Simulation summary

## fourth transition state in the aqueous cleavage of the Si-O bond of SiF3-OB(OH)2 (a cluster model of borosilicate glass) by acid hydrolysis with H3O⁺, 3 further explicit waters, etchant at 1 mol/L, associative path; at this point: Si-O breaks and H transfer
ωB97M-V/SMD//B3LYP-D4 results
Wiberg index of the scissile Si–O bond to the leaving group: 0.09
IAO-derived charge of the silicon center: 2.04 e
IAO partial charge of the leaving oxygen atom: -0.73 e

## In-Ga-Zn oxide (amorphous, 4:2:3 metal atomic ratio), O atom (bonded to 2 In, 1 Ga and 1 Zn; 2.82 Å from the defect) at an O vacancy (charge 0; the missing O was bonded to 1 In, 1 Ga and 1 Zn; nearest metals Ga at 1.5 Å, In at 1.7 Å, Zn at 2.3 Å, In at 3.2 Å and Zn at 3.4 Å)
LAK on r2SCAN geometries results
remark: such values missed their lab check; a learned potential made the glass
nuclear quadrupole coupling constant C_Q of ¹⁷O: 2.04 MHz

## gas-phase ion-pair formation e⁻ + GeCl3(OSiMe3) → GeCl2(OSiMe3)⁺ + Cl⁻ + e⁻
B2GP-PLYP-D3(BJ)//ωB97X-D3(BJ) results
remark: not checked against measurements
thermochemical threshold Eth(0 K): 8.08 eV

## detachment of CH2CHCCH2 from surface-bound Ir(CH2CHCCH2), with both CH2CHCCH2 and Ir staying adsorbed, on Ir(211)
optB88-vdW//rev-vdW-DF2 results
remark: this method puts whole depositions too far uphill
surface reaction energy ΔE, each adsorbate in its own cell: 0.02 eV

## (22-41) twin boundary in WC-type WC
LAK + Landauer transport results
remark: the same calculation in r2SCAN missed its lab check on pure metals' clean boundaries
area-normalized resistance: 16.0 fΩ m²
mean reflection coefficient for electrons: 76.6 %
conductance per area from the Landauer formula: 0.04788 ×10¹⁵ S/m²

## neutral N atom interacting with a neutral Co atom in vacuum, energies in the center-of-mass system, classical scattering by the repulsive branch of the lowest state identified
scalar-relativistic r2SCAN results
remark: not checked against measurements
momentum-transfer cross section at 100 eV: 1.83 Å²
momentum-transfer cross section at 300 eV: 1.10 Å²
momentum-transfer cross section at 1000 eV: 0.549 Å²
momentum-transfer cross section at 3000 eV: 0.231 Å²

## amorphous In-Ga-Zn oxide (In:Ga:Zn = 1:1:2), Zn atom (with a share of the trapped electrons; neighbours O at 1.98, 2.00 and 2.12 Å; nearest metal Zn at 2.74 Å; 4.29 Å from the defect) at interstitial H (charge -1; as a hydroxyl; nearest metals Zn at 2.4 Å, Zn at 2.4 Å, Zn at 2.5 Å, Ga at 2.8 Å and In at 3.0 Å)
r2SCAN meta-GGA results
remark: a learned potential made the glass; it may ionize in a larger cell; metals trap two of the electrons, and in HSE06 such forms are almost never as stable as charge +1
increase in s-electron count within the atomic sphere relative to the same atom without the defect: 0.06

## methylated amorphous SiO2 with 2.8 Si-CH3/nm² and 1.4 OH/nm² (model of SiOCH), reaction O-H* + Ru(EtCp)2 → O-Ru(EtCp)* + EtCpH (Ru(EtCp)2 = bis(ethylcyclopentadienyl)ruthenium) at a full inhibitor layer of butyl(dimethylamino)dimethylsilane (bound by SiMe2(nBu)(NMe2) + H* → SiC6H15* + C2H7N; 0.7 per nm²), 1.45 nm² slab cell, gas phase at 10 Pa
transition-state theory on HSE06-D3(BJ)//r2SCAN+rVV10 results
remark: not checked against measurements; one patch of a glass that a learned potential made; the slab may have a lower form; with estimated vibrations
Arrhenius activation energy of the reaction from the adsorbed state at 250 °C: 2.79 eV
log10[k(250 °C)/s⁻¹] for the adsorbed precursor state reacting: -13.6
common logarithm of the rate coefficient for the reverse process (per second) at 250 °C: 7.5
Arrhenius activation energy for desorption of the gaseous product at 250 °C: 1.33 eV
log10 of the rate coefficient for desorption of the gaseous product in s⁻¹ at 250 °C: 6.4
log10 of the reaction probability at 250 °C: -26.6